Simulation summary

| crystal | system | functional | remark | E_seg at the most stable segregation site, relative to a substitutional site in bulk Al₃Sc (negative if bound) [eV] |
|---|---|---|---|---|
| P substituting for Al at the Σ5 (310)[001] symmetric tilt grain boundary in L12 Al3Sc | one solute atom per 1.06 nm² | RPBE | not checked against measurements | -1.01 |